monoclinic MoVSi3Ge (Cm, no. 8)
functional: DFT (r2SCAN)
computed energy gap: 0.0 eV

rhombohedral Zn3MgSe4 (R3m, no. 160)
functional: DFT (r2SCAN)
lowest optical phonon frequency at Γ (imaginary shown as negative): 40.47 cm-1

tetragonal PbPO2Br (I4mm, no. 107)
functional: SCAN
computed smallest direct gap: 1.499 eV

tetragonal OsBeGe (I4mm, no. 107)
functional: DFT (PBEsol)
bulk modulus B: 229 GPa

trigonal Se (P3121), -2.25% biaxial strain in the (10-10) plane, other dimensions held
functional: HSE06+D3
remark: without LO-TO splitting
highest Γ-point phonon frequency: 264 cm-1
experimental value: unstrained Se (trigonal, P3121): highest zone-centre phonon = 237 cm⁻¹ (A1 mode, Raman scattering)

rhombohedral SnMgPb2Te4 (R3m, no. 160)
functional: CHGNet 0.3.0 (machine-learned potential)
remark: without LO-TO splitting
highest Γ-point phonon frequency: 107 cm-1

TiPdNiGa (F-43m)
functional: MACE-MPA-0 (machine-learned potential)
stiffness matrix element C11: 142.2 GPa
stiffness matrix element C12: 150.7 GPa
stiffness matrix element C44: 62.93 GPa

rhombohedral InZr2N (R3m, no. 160)
functional: DFT (r2SCAN)
theoretical density: 7.387 g/cm³
mean distance to the closest neighbouring atom: 2.483 Å
cell parameter a: 3.284 Å
unit cell dimension c: 22.47 Å
average nearest-neighbor distance at the 13-coordinate In site: 3.251 Å
experimental value: InZr2N (hexagonal, P63/mmc): density = 7.53 g/cm³ (X-ray density)

Cu2Sb-type MnAlGe (P4/nmm), -2% biaxial strain in the (110) plane
functional: DFT (LDA)
DOS within ~0.2 eV of EF: 0.631 states/eV per atom
degree of spin polarisation around EF: -53.04 %
largest local magnetic moment (spin contribution): 1.834 μB
strain energy Es: 10.17 meV/atom
average of the two in-plane principal stresses (tension taken as positive): -5.660 GPa
experimental value: unstrained MnAlGe (Cu2Sb type, P4/nmm): ordered moment = 1.7 μB (for Mn, M(I) site)

monoclinic AgSrO2 (C2/m, no. 12), uniaxial strain ∥ [001]: +2.4%
functional: DFT (PBEsol)
lowest optical phonon frequency at Γ (imaginary shown as negative): 67.30 cm-1

MgCd2S2Se (I-4m2), +0.8% biaxial strain in the (001) plane
functional: DFT (r2SCAN)
cell parameter a: 4.211 Å
unit cell dimension c: 17.33 Å
theoretical density: 4.239 g/cm³
mean distance to the closest neighbouring atom: 2.526 Å
shortest bond length from Mg to its first coordination sphere: 2.465 Å
longest Mg bond length in the first coordination shell: 2.465 Å

tetragonal SnSi7 (P-4m2, no. 115), -1% equibiaxial strain in (001)
functional: HSE12s
computed smallest direct gap: 0.869 eV

rhombohedral Al3Ga2P2Sb3 (R3m, no. 160), at a pressure of 1.5 GPa
functional: hybrid DFT (HSE06)
ΔV/V0: -2.161 %

Mg5ZnTe6 (P-31m), +2% uniaxial strain along [0001]
functional: DFT (PBEsol)
lowest optical phonon frequency at Γ (imaginary shown as negative): 53.01 cm-1

tetragonal Al2PtMo (P4/mmm, no. 123), -3% biaxial strain parallel to (001), zero out-of-plane strain
functional: rev-vdW-DF2
lowest optical phonon frequency at Γ (imaginary shown as negative): 126.1 cm-1

Cs3Ag3Sb2 (R-3m)
functional: DFT (PBEsol)
stiffness matrix element C13: 12.65 GPa
stiffness matrix element C33: 34.49 GPa
stiffness matrix element C44: 8.20 GPa
isotropic Poisson ratio (VRH): 0.329
longitudinal sound speed in the polycrystalline material: 2.202 km/s
transverse acoustic velocity vT in polycrystalline form: 1.111 km/s